First-principles data

Ni2YSrGe4 (Amm2, No. 38) by r²SCAN => elastic constant (C11) 165 GPa, elastic constant (C12) 46.3 GPa, elastic constant (C13) 81.9 GPa, elastic constant (C22) 137 GPa, elastic constant (C23) 62.4 GPa, elastic constant (C33) 156 GPa
Ba4CaCu2Cr4F28 (C2) by r²SCAN+U => elastic constant (C11) 88.0 GPa, elastic constant (C12) 38.9 GPa, elastic constant (C13) 25.8 GPa, elastic constant (C22) 83.4 GPa, elastic constant (C23) 31.7 GPa, elastic constant (C33) 80.1 GPa
W2AlCuO8 (P2/c, No. 13) by r²SCAN => elastic constant (C11) 321 GPa, elastic constant (C12) 136 GPa, elastic constant (C13) 136 GPa, elastic constant (C22) 293 GPa, elastic constant (C23) 141 GPa, elastic constant (C33) 277 GPa
GaPtCa2 (R3m, No. 160) by r²SCAN+rVV10 => elastic constant (C11) 87.2 GPa, elastic constant (C12) 50.0 GPa, elastic constant (C13) 18.1 GPa, elastic constant (C33) 24.1 GPa, elastic constant (C44) 8.8 GPa, elastic constant (C14) 4.5 GPa
Cs2MnV2O6Br2 (Cmm2) by r²SCAN+U => elastic constant (C11) 68.4 GPa, elastic constant (C12) 32.2 GPa, elastic constant (C13) 14.9 GPa, elastic constant (C22) 89.4 GPa, elastic constant (C23) 29.2 GPa, elastic constant (C33) 19.5 GPa
BiIn8 (I4/mmm, No. 139) by r²SCAN => elastic constant (C11) 69.7 GPa, elastic constant (C12) 22.9 GPa, elastic constant (C13) 34.8 GPa, elastic constant (C33) 38.9 GPa, elastic constant (C44) -0.2 GPa, elastic constant (C66) 4.7 GPa
Al2Ba2Ge3 (C2/m, No. 12) by r²SCAN => elastic constant (C44) 30.6 GPa, elastic constant (C55) 33.0 GPa, elastic constant (C66) 21.2 GPa, elastic constant (C15) -7.4 GPa, elastic constant (C25) 4.5 GPa, elastic constant (C35) -5.0 GPa
Ni2DyB2 (C2/c, No. 15) by r²SCAN => elastic constant (C11) 323 GPa, elastic constant (C12) 123 GPa, elastic constant (C13) 97.5 GPa, elastic constant (C22) 213 GPa, elastic constant (C23) 159 GPa, elastic constant (C33) 296 GPa
C6H5N5 (Cc) by r²SCAN+rVV10 => elastic constant (C44) 29.5 GPa, elastic constant (C55) 14.7 GPa, elastic constant (C66) 8.6 GPa, elastic constant (C15) -1.7 GPa, elastic constant (C25) 16.0 GPa, elastic constant (C35) 17.6 GPa
YPd4Al (Cmmm) by r²SCAN => elastic constant (C11) 212 GPa, elastic constant (C12) 102 GPa, elastic constant (C13) 101 GPa, elastic constant (C22) 223 GPa, elastic constant (C23) 99.5 GPa, elastic constant (C33) 252 GPa
Co2YSb2 (I4/mmm, No. 139) by r²SCAN => elastic constant (C11) 156 GPa, elastic constant (C12) 76.3 GPa, elastic constant (C13) 83.6 GPa, elastic constant (C33) 171 GPa, elastic constant (C44) 43.4 GPa, elastic constant (C66) 40.8 GPa
Bi2Pd (Fm-3m, No. 225) by r²SCAN+rVV10 => elastic constant (C11) 136 GPa, elastic constant (C12) 62.1 GPa, elastic constant (C44) 16.8 GPa
NbFeP (Pnma) by r²SCAN => elastic constant (C11) 459 GPa, elastic constant (C12) 184 GPa, elastic constant (C13) 153 GPa, elastic constant (C22) 423 GPa, elastic constant (C23) 193 GPa, elastic constant (C33) 448 GPa
SnK2O3 (Pnma, No. 62) by r²SCAN => elastic constant (C44) 17.8 GPa, elastic constant (C55) 31.7 GPa, elastic constant (C66) 13.6 GPa
Sn8NiY4 (Pmm2, No. 25) by r²SCAN => elastic constant (C11) 118 GPa, elastic constant (C12) 47.1 GPa, elastic constant (C13) 45.7 GPa, elastic constant (C22) 134 GPa, elastic constant (C23) 40.9 GPa, elastic constant (C33) 93.7 GPa
Ba3P2O2S6 (P-3m1) by r²SCAN+rVV10 => elastic constant (C11) 46.0 GPa, elastic constant (C12) 31.5 GPa, elastic constant (C13) 23.5 GPa, elastic constant (C33) 106 GPa, elastic constant (C44) 20.2 GPa, elastic constant (C14) -1.4 GPa